DFT results

Crystal & Space group & Case & Method & Remark & Result \\
\hline
Ag5Ca & F-43m, no. 216 & neutral vacancy on the calcium sublattice, supercell size: 24 atoms, chemical potential limit: Ca-rich & AM05 & doubtful & formation energy 2.95 eV \\
MgSc2SnO6 & P-3m1 & - & BLYP & doubtful & hole mass (harmonic mean over directions) 1.886 m_e \\
CN6Ta5W2 & P3m1, no. 156 & titanium replacing tungsten (site 2 of 2), Ti doping level: 25% & r²SCAN+SOC & - & density of states within about 0.4 eV of the Fermi level 0.293 states/eV per atom \\
Au8HfSc5 & Cmmm, no. 65 & - & HSE06 & doubtful: the average over energy may be far from the value at the Fermi level itself, and can even change the other way & density of states within about 0.4 eV of the Fermi level 0.524 states/eV per atom \\
Cd2Mn3O8 & C2/m & (110) surface, 5.0 Å film & HSE06 & not the ground state & ionization energy 6.77 eV \\
AsIn3S3 & Cm, no. 8 & (010) surface, 8.1 Å thick film & HSE06 & - & surface energy 0.35 J/m2 \\
HfIn2Mg2Zr3 & Fmmm, no. 69 & - & PET-OMat-S (machine-learned potential) & - & bulk modulus 82 GPa \\
CV2 & P-3m1, no. 164 & phosphorus replacing carbon, substitution level 1/9 & r²SCAN+rVV10 & - & substitution energy 1.91 eV \\
Fe2ZrO5 & Cmcm & - & PBEsol+DMFT & - & largest lasting moment of a d shell in the paramagnet 4.717 μB; largest instantaneous moment of a d shell 4.742 μB \\
AlGa2Ru3 & Cmmm, no. 65 & (100) surface, 8.4 Å thick film & AM05 & doubtful: it includes the strain energy of another functional's geometry & surface energy 2.26 J/m2 \\
KP2Rh2 & I4/mmm, no. 139 & (101) surface, 3.7 Å thick film & PET-OMAD-S (machine-learned potential) & - & surface energy 1.07 J/m2 \\
SnSi3C2Ge2 & P3m1 & (11-20) surface, 3.6 Å film & r²SCAN & - & surface energy 0.73 J/m2 \\